Within r²SCAN, a freestanding sheet of ordered GaSe0.75S0.25 is found to have a formation energy per atom of -0.70 eV/atom.
Within PET-OMat-S (machine-learned potential), InGa2N3 (No. 21) is found to have a formation energy per atom of -0.29 eV/atom.
La2Ag2Ge3O10 (No. 139) was studied in LDA, where its formation energy per atom equals -2.17 eV/atom.
ordered Pd2Si0.5Ge0.5 (No. 187) was studied in PBEsol, where its formation energy per atom equals -0.50 eV/atom.
Ti2TaRu3 (No. 123) was studied in PBEsol, where its formation energy per atom equals -0.63 eV/atom.
TaInF5 (No. 71) was studied in PET-MAD-S 1.6 (machine-learned potential) (remark: doubtful: it includes the strain energy of another functional's geometry), where its formation energy per atom equals -2.31 eV/atom.
Within MACE-MPA-0 (machine-learned potential), ZrTa3Si4 (No. 25) (remark: doubtful: it relaxed to a cell whose proportions differ from the given one's by over 8%) is found to have a formation energy per atom of -0.30 eV/atom.
Mn2CuAuIn8 (P422) was studied in PW91 (remark: doubtful: it includes the strain energy of another functional's geometry), where its formation energy per atom equals 0.02 eV/atom.
K2TaVO6 (No. 99) was studied in LDA (remark: doubtful: it includes the strain energy of another functional's geometry), where its formation energy per atom equals -2.83 eV/atom.
Within RPBE, Ga2Al3BN6 (P3m1) (remark: doubtful: it includes the strain energy of another functional's geometry) is found to have a formation energy per atom of -0.86 eV/atom.
Within LAK, Pb2SnHfO6 (No. 123) (remark: doubtful: it includes the strain energy of another functional's geometry) is found to have a formation energy per atom of -2.34 eV/atom.
Within PBE+U, Eu3AlO4F (No. 140) is found to have a formation energy per atom of -3.38 eV/atom.
Within PBEsol, ZrNbMo2Si4 (No. 47) is found to have a formation energy per atom of -0.30 eV/atom.
Within PBE, Pb3GeO4 (Cm) (remark: doubtful: it includes the strain energy of another functional's geometry) is found to have a formation energy per atom of -1.03 eV/atom.
Within PET-OMat-S (machine-learned potential), In3NiSn (No. 8) is found to have a formation energy per atom of 0.04 eV/atom.
Within LDA, InAlGaN3 (No. 8) is found to have a formation energy per atom of -0.87 eV/atom.
Experiment gives FeB (Pnma) a formation enthalpy of -71.13 kJ/mol, or -0.3686 eV/atom (298 K). FeB (No. 62) was studied in PBEsol, where its formation energy per atom equals -0.46 eV/atom.
Within vdW-DF-C09, InGaAsBi (No. 8) is found to have a formation energy per atom of -0.04 eV/atom.
LiAlHf2O6 (P4/mmm) was studied in PBEsol, where its formation energy per atom equals -2.59 eV/atom.
MoReC2Se2 (No. 10) was studied in SevenNet-0 (machine-learned potential) (remark: doubtful: it relaxed to a cell whose proportions differ from the given one's by over 8%), where its formation energy per atom equals 0.62 eV/atom.
AuAg2Sn (Amm2) was studied in MACE-MPA-0 (machine-learned potential), where its formation energy per atom equals -0.05 eV/atom.
In the lab, SiO2 (P3121) shows a formation enthalpy of -910.86 kJ/mol, or -3.1468 eV/atom (trigonal, 298 K). α-quartz SiO2 (No. 152) was studied in PBEsol, where its formation energy per atom equals -2.77 eV/atom.
Within PBEsol, a freestanding sheet of Al4Te2SeS is found to have a formation energy per atom of -0.47 eV/atom.
Within PBEsol, TaVO5 (No. 107) is found to have a formation energy per atom of -2.45 eV/atom.